DFT results

- triclinic Al$_4$B$_2$P$_5$N in P1: PBEsol+D3 (remark: doubtful: it includes the strain energy of another functional's geometry) energy relative to the composition-weighted average of Al$_6$P$_5$N and B$_6$P$_5$N in their P31m forms 75.71 meV/atom